Computed values

compound; space group; case; functional; result
Y13PbAs7Sb7; R3; -; HSE06 hybrid DFT; density of states N(E) averaged over approximately E_F ± 0.4 eV 0.173 states/eV per atom
MgRh2BiO6; R3; -; DFT (PBEsol); density of states N(E) averaged over approximately E_F ± 0.4 eV 0.307 states/eV per atom
TaNi5; F-43m, no. 216; neutral antisite Ni on the Ta sublattice, 24 atoms/cell; r2SCAN meta-GGA; "density of states N(E) averaged over approximately E_F ± 0.4 eV 0.998 states/eV per atom; DOS spin polarization near E_F -37.05 %"
TaTi2C2Si; P-3m1, no. 164; neutral N at an interstitial site, 48 atoms/cell; EV93; density of states N(E) averaged over approximately E_F ± 0.4 eV 0.279 states/eV per atom
NiAuSnSb; P3m1, no. 156; As dopant on a Sn site, 1/9 substitution; HISS; density of states N(E) averaged over approximately E_F ± 0.4 eV 0.289 states/eV per atom
NiAs-type palladium monotelluride; -; Na dopant on a Pd site, 1/16 substitution; DFT (PBEsol); density of states N(E) averaged over approximately E_F ± 0.4 eV 0.499 states/eV per atom
Ca3La3Sn4; Amm2, no. 38; -; r2SCAN meta-GGA; density of states N(E) averaged over approximately E_F ± 0.4 eV 0.546 states/eV per atom
hcp indium; -; -; vdW-DF3-opt1; density of states N(E) averaged over approximately E_F ± 0.4 eV 0.461 states/eV per atom